Calculated properties

compound; case; method; remark; energy relative to the preferred configuration with -42m site symmetry [eV]; average P nearest-neighbor distance [Å]; d_min(P–NN) [Å]; longest first-neighbour distance around the phosphorus atom [Å]; distance of P from the ideal lattice position [Å]
Si3Ge (P-4m2) with P on 2.08% of the Si sites (7.5×10²⁰ cm⁻³); ordered alloy, periodic array of neutral dopants, site beside 4 Si, at the undoped r2SCAN lattice, a competing form, moved to the site beside 2 Si and 2 Ge, site symmetry mm2; r2SCAN; not checked against measurements; 0.020; 2.380; 2.344; 2.417; 0.01